DFT results

| Compound | Symmetry | System | Theory | Result |
|---|---|---|---|---|
| lithium indium ditelluride (LiInTe2) | P3m1 | +2.25% biaxial strain parallel to (0001) | PBEsol | (0001) out-of-plane strain -1.724 % |
| ZrSnS4 | C2/m | on the lattice of TiSnS4 | PBE | mean density of states in a window of roughly ±0.2 eV centred on EF 0.108 states/eV per atom |